{"formula": "Hf₂MnCo₅B₂", "sg": "P4/mbm, no. 127", "xc": "DFT-r2SCAN", "remark": "the magnetic order is undecided", "largest local moment [μB]": 3.50, "saturation magnetic polarisation Js [T]": 0.56, "modulus of the electron spin polarization P(EF) [%]": 56, "FM stabilisation energy against the most favourable competing order [meV per magnetic atom]": 3}